Simulation summary

| compound | system | theory | remark | change in vacuum level on surface modification, aligned to the potential in the slab interior [eV] |
|---|---|---|---|---|
| Br/Si(100), coverage 13.5 Br nm⁻², adsorbed on the clean p(2×2) buckled-dimer reconstruction | 1.18 nm² surface cell | HSE06//r2SCAN+rVV10 | a rebuilt layer, which a real surface needn't reach; r2SCAN+rVV10 missed its lab check on level shifts | 0.64 |
| rearranged model of F-containing a-SiO₂ with O replaced at an areal density of 0.7 nm⁻² by 2 F per O | 1.45 nm² surface cell | HSE06//r2SCAN+rVV10 | one patch of a glass that a learned potential made | -0.01 |
| hydroxylated wurtzite ZnO(0001) bearing 5.6 μ-OH per nm², after Br replaced 0.9 OH per nm² | 1.08 nm² surface cell | HSE06//r2SCAN+rVV10 | a rebuilt layer, which a real surface needn't reach; the polar slab has an unscreened field | 0.86 |
| initially clean Ge(100)-p(2×2) with buckled dimers after adsorption of 6.3 HBr molecules per nm² | 1.28 nm² surface cell | r2SCAN+rVV10 | a rebuilt layer, which a real surface needn't reach; this method missed its lab check on level shifts | 0.91 |
| β-Si₃N₄(0001) with 6.0 OH and 6.0 NH per nm², after replacing 2.0 OH per nm² by F | 1.50 nm² surface cell | RPBE//r2SCAN+rVV10 | the starting surface has a lower form | -0.13 |
| HF/a-HfO₂ at 5.0 HF adsorbed per nm², with 6.7 OH per nm² before adsorption | 1.20 nm² surface cell | r2SCAN+rVV10 | a rebuilt layer, which a real surface needn't reach; one patch of a glass that a learned potential made | 0.60 |
| hydroxylated bixbyite In₂O₃(111) (3.4 bridging OH/nm²) after adsorption of 0.6 HCl/nm² | 1.78 nm² surface cell | RPBE//r2SCAN+rVV10 | a rebuilt layer, which a real surface needn't reach | 0.35 |
| initially bare α-Al2O3(0001), after adsorbing 10.2 HCl per nm² | 1.37 nm² cell | HSE06//r2SCAN+rVV10 | a rebuilt layer, which a real surface needn't reach | 2.12 |
| 2×1-reconstructed Si₀.₅Ge₀.₅(100) surface, one H per dimer atom, after 4.9 H per square nanometre are replaced by Cl | 1.23 nm² surface cell | rev-vdW-DF2//r2SCAN+rVV10 | one random arrangement of the alloy; r2SCAN+rVV10 missed its lab check on level shifts | 0.98 |
| initially bare m-ZrO₂(1̄11) after substitution of 0.8 O/nm² by 2 Cl per O removed | 1.33 nm² surface cell | r2SCAN+rVV10 | - | 0.38 |
| hydroxylated anatase TiO₂(001) surface bearing 4.7 terminal OH/nm², after 1.6 OH/nm² were substituted by Br | 1.28 nm² surface cell | rev-vdW-DF2//r2SCAN+rVV10 | a rebuilt layer, which a real surface needn't reach | 0.20 |
| AlN(10-10), with one F on each top Al and one H on each top N, after adsorbing 8.6 HF per nm² | 0.93 nm² surface cell | r2SCAN+rVV10 | a rebuilt layer, which a real surface needn't reach | -1.10 |
| MgO(111) (fluorinated, initial bridging F: 13.1 nm⁻², O replaced: 1.1 nm⁻², 2 F added per O removed) | 0.92 nm² surface cell | HSE06//r2SCAN+rVV10 | a rebuilt layer, which a real surface needn't reach | 1.22 |
| a rearranged form of hydroxylated hexagonal La2O3(0001), with OH, after replacing 0.8 OH per nm² by F | 1.20 nm² cell | r2SCAN+rVV10 | - | 0.04 |
| rearranged configuration of a-InGaZnO₄ with surface OH after HF adsorption at 0.9 molecules/nm² | 1.16 nm² surface cell | r2SCAN+rVV10 | one patch of a glass that a learned potential made | 0.11 |